t-Hf0.5Zr0.5O2 (001) slab in vacuum (P42/nmc, 12 cation layers), 3.6 x 3.6 x 5.2 Å reference cell for hkl, interleaved Hf and Zr planes, uncovered surfaces
functional: r²SCAN+rVV10
remark: not checked against measurements
mean metal–ligand bond distance ⟨d⟩ in metal layer 1 numbered from the surface and averaged over the two faces: 2.050 Å
mean metal–ligand bond distance ⟨d⟩ in metal layer 2 numbered from the surface and averaged over the two faces: 2.113 Å
mean metal–ligand bond distance ⟨d⟩ in metal layer 3 numbered from the surface and averaged over the two faces: 2.137 Å
mean metal–ligand bond distance ⟨d⟩ in metal layer 4 numbered from the surface and averaged over the two faces: 2.145 Å
mean metal–ligand bond distance ⟨d⟩ in metal layer 5 numbered from the surface and averaged over the two faces: 2.148 Å
mean metal–ligand bond distance ⟨d⟩ in metal layer 6 numbered from the surface and averaged over the two faces: 2.149 Å

gas-phase reaction B(NMe2)(OH)2 → B(OH)2 + NMe2
functional: a collision-limit estimate on PBE0-D3(BJ)
remark: not checked against measurements
log10(k∞,max/s⁻¹) at 200 °C: -32.3
log10(k∞,max/s⁻¹) at 300 °C: -23.3
log10(k∞,max/s⁻¹) at 400 °C: -17.0

gaseous ReBr⁻, sextet, anion of: rhenium monobromide
functional: ωB97X-D3(BJ)
internuclear separation R(Re–Br): 2.597 Å

dissociative electron capture by gaseous SiF(NCO) to give Si(NCO) + F⁻
functional: r²SCAN-D4//ωB97X-D3(BJ)
remark: not checked against measurements
thermochemical reaction threshold ΔE(0 K): 2.93 eV

monoclinic arsenic(III) selenide (P21/c, No. 14), interstitial fluorine, under the most favourable growth conditions for the dopant, Δμ_F = -2.95 eV relative to the elemental phase
functional: r²SCAN+rVV10 with HSE06 band edges
remark: a lower state may be missing; not checked against measurements
ΔEf(q = +3) with the Fermi energy at the VBM: 0.64 eV
ΔEf(q = +1) with the Fermi energy at the VBM: 0.59 eV
ΔEf(q = 0) with the Fermi energy at the VBM: 1.31 eV
ΔEf(q = -1) with the Fermi energy at the VBM: 1.89 eV
formation energy (EF = Eg/2): 0.89 eV

gaseous CFBrI⁻, singlet, anion of: bromofluoroiodomethyl radical
functional: ωB97X-D3(BJ)
ω_1 (harmonic, 6 modes in ascending order): 102 cm⁻¹
ω_2 (harmonic, 6 modes in ascending order): 194 cm⁻¹
ω_3 (harmonic, 6 modes in ascending order): 271 cm⁻¹
ω_4 (harmonic, 6 modes in ascending order): 459 cm⁻¹
ω_5 (harmonic, 6 modes in ascending order): 518 cm⁻¹
ω_6 (harmonic, 6 modes in ascending order): 978 cm⁻¹

O-for-S substitution in suspended single-layer GeS with puckered (phosphorene-like) structure
functional: rev-vdW-DF2
remark: an unsure charge correction; such values missed their lab check
double acceptor level (-2/-1) above Ev: 2.03 eV
double acceptor level (-2/-1) below Ec: -0.37 eV
Fermi-level position of the -1/-2 charge-state transition, with the vacuum level as zero: -3.13 eV

Pca2₁ HfO2 with 6.25% Er on cation sites, compensated by vacancies on 1.56% of O sites, unstressed, disorder represented by a single Hf30Er2O63 quasirandom cell
functional: r²SCAN+rVV10
crystal volume per cation-sublattice site: 33.45 Å³
mean polar displacement of the anions from their fluorite sites: 0.273 Å

boron-doped wurtzite GaN (4.17% of cation sites), biaxially strained (-2%) (0001) film, single Ga46B2N48 SQS, coherent polarization reversal through the layered hexagonal phase
functional: r²SCAN
remark: the same calculation in r2SCAN+rVV10 missed its lab check; real films switch at far lower fields
homogeneous-switching coercive field from the path's steepest slope, forward: 51.4 MV/cm
intrinsic switching field from the maximum slope of the energy path, backward: 51.4 MV/cm

formation of the MoO⁺/F⁻ ion pair in electron collisions with free MoOF molecules
functional: ωB97M-V//ωB97X-D3(BJ)
remark: not checked against measurements; a ground state's spin is unsure
thermochemical reaction threshold ΔE(0 K): 10.21 eV

W guest atoms at the symmetric (10-13)[1-210] tilt boundary of hcp Ru, sitting substitutionally on Ru positions, solute excess counted as 1.5 solute atoms per nm²
functional: PBEsol + Landauer transport
remark: the same calculation in r2SCAN missed its lab check on pure metals' clean boundaries; may not be converged
solute contribution to the specific grain boundary resistance: 0.035 fΩ m²
ASR (area-specific resistance): 0.355 fΩ m²
1 − T̄ (T̄ = mean electron transmission probability): 38.3 %
ballistic Landauer conductance per unit area: 1.080 ×10¹⁵ S/m²

Fe (elemental iron) (Im-3m, No. 229), diffusion of interstitial carbon, ferromagnetic host, exposed to CH4 and H2 at 1 bar each, treated as a dilute solid solution with no compound precipitation
functional: r²SCAN + harmonic transition-state theory on rescaled RPBE geometries and vibrations
remark: the same calculation in RPBE missed its lab check on diffusivities; this functional tends to overestimate metals' moments; beyond the dilute limit, so only a formal value
log₁₀[Φ/(atoms m⁻¹ s⁻¹)] at 800 °C: 16.6